| Compound | Symmetry | System | Theory | Result |
|---|---|---|---|---|
| CdHg5S4Te2 | P3m1 | - | Stillinger-Weber (force field) | lowest optical phonon at the zone centre (negative if imaginary) 23.40 cm⁻¹ |
| Ca-Fe-Zn-Al compound CaFe$_{3}$ZnAl | P2/m | - | PBEsol | lowest optical phonon at the zone centre (negative if imaginary) 137.0 cm⁻¹ |
| Ti-Pt-Ag compound TiPtAg | P4/nmm | - | PBEsol | lowest optical phonon at the zone centre (negative if imaginary) 77.67 cm⁻¹ |
| AgSn2 | Fm-3m | +1.6% biaxial strain in the (111) plane | PET-OMAD-S (machine-learned potential) | lowest optical phonon at the zone centre (negative if imaginary) 92.69 cm⁻¹ |
| Sr$_{2}$Fe$_{2}$OS$_{2}$Cl$_{2}$ | I4/mmm | - | r2SCAN | lowest optical phonon at the zone centre (negative if imaginary) 60.99 cm⁻¹ |
| Ti2TaMoNb2C6 | C2 | -1% biaxial strain in the (001) plane | PBEsol | lowest optical phonon at the zone centre (negative if imaginary) 112.4 cm⁻¹ |
| yttrium scandium aluminum nitride (YSc$_{5}$AlN$_{7}$) | R3m | uniaxial strain ∥ [1$\bar{1}$00]: -2% | PBEsol | lowest optical phonon at the zone centre (negative if imaginary) 86.50 cm⁻¹ |
| TlAl3P4 | P3m1 | - | HSE06 | lowest optical phonon at the zone centre (negative if imaginary) 50.41 cm⁻¹ |
| zinc-blende CdSe | F$\bar{4}$3m | uniaxial strain ∥ [110]: -1.5% | LDA | lowest optical phonon at the zone centre (negative if imaginary) 177.4 cm⁻¹ |
| barium copper oxide (Ba$_{2}$CuO$_{3}$) | Immm | - | PET-MAD-S 1.6 (machine-learned potential) | lowest optical phonon at the zone centre (negative if imaginary) 92.63 cm⁻¹ |
| Ba-Sr-Cu compound Ba$_{2}$Sr$_{2}$Cu | P4/mmm | - | PBEsol | lowest optical phonon at the zone centre (negative if imaginary) 41.26 cm⁻¹; resistivity from phonons at 300 K (in the basal plane) 56.52 μΩ cm; resistivity from phonons at 300 K (along c) 63.49 μΩ cm; electron-phonon coupling constant λ 0.261; electrons' mean free path at 300 K 6.009 nm |
| magnesium gold zinc selenide (MgAuZn$_{2}$Se$_{4}$) | I$\bar{4}$2m | - | PBEsol | lowest optical phonon at the zone centre (negative if imaginary) 36.63 cm⁻¹ |